Task: estimate the Boltzmann equation in r²SCAN+rVV10 result for γ-CuI (F-43m) (temperature: 250).
Answer: mean lattice thermal conductivity at 250 K by the Boltzmann equation in r2SCAN 7.14 W/(m K)